tetragonal SnAg4Au4 [I4/mmm, tetragonal]; DFT (PBEsol); cell volume per atom: 17.4 Å³ per atom
Ni6TiGe4 [P-6m2]; HSEsol; density of states within about 0.4 eV of the Fermi energy: 0.374 states/eV per atom
B2 RuAl [Pm-3m], Re substituting for Ru, 1 in 16; DFT (PBEsol); substitution energy: 1.28 eV
Na3LiB4C4 [P-6m2]; GAM; C44: 41.15 GPa; highest zone-center phonon frequency of the computed cell: 1107 cm^-1; Poisson's ratio νH in the Hill approximation: 0.186
monoclinic ThBaP2O8 [C2/c, monoclinic], tin-for-phosphorus substitution, 1 of 8 replaced; r2SCAN+D3(BJ)-ATM; total magnetic moment per cell: 1 Bohr magnetons; largest on-site spin moment: 0.702 Bohr magnetons
cubic VMg2O4 [Fd-3m, cubic], niobium-for-magnesium substitution, 1 of 8 replaced; r2SCAN meta-GGA; substitution energy: 1.15 eV
PbSnSTe [Cm], (010) surface, 6.4 Å film; HISS; electron affinity χ: 3.91 eV
orthorhombic NiTi [Cmcm, orthorhombic]; HSEsol; density of states within about 0.4 eV of the Fermi energy: 0.447 states/eV per atom
Sr2Ag2ZrS5 [C2/m], (010) surface, 3.9 Å film; DFT (PBEsol); E_vac − E_VBM: 5.93 eV
tetragonal CuIr2Ta [P4/mmm, tetragonal], hafnium-for-tantalum substitution, 1 of 8 replaced; HSE06 hybrid DFT; substitution energy: -1.06 eV
1T-HfSe2; WC; calculated band gap: 0.39 eV; vs experiment: band gap = 1.13 eV (n-type)
orthorhombic Ga5Ag2Mg [Pbam, orthorhombic], zinc-for-gallium substitution (site 2 of 3), 1 of 20 replaced; DFT (PBEsol); density of states within about 0.4 eV of the Fermi energy: 0.328 states/eV per atom